DFT results

| crystal | case | functional | remark | mean length of the stretching bonds [Å] |
|---|---|---|---|---|
| amorphous SiO2 with 4.1 OH per nm² | band of the Si-O stretch of OH bonded to Si (mixed with the motion of the slab's own bonds; the higher in wavenumber of 2 such; one mode per cell) at the reacting site before the step O-H* + SiPh(OMe)3 → O-SiPh(OMe)2* + MeOH, 1.5 nm² cell | GGA-PBEsol | one small patch, and a learned potential made the glass | 1.629 |
| Si(001)-(2×1) surface terminated with hydrogen except at the reaction site | band of the symmetric Ge-Si stretch of Si bonded to two Cl and two Ge (mixed with the symmetric Si-Cl stretch of Cl bonded to Si; motion of the slab's own bonds; one mode per cell) at the reacting site after the step SiCl2(g) → SiCl2* (at the two atoms of one dimer (bare Ge and bare Ge)), 2.4 nm² surface cell | rev-vdW-DF2 | the product may have lower forms | 2.355 |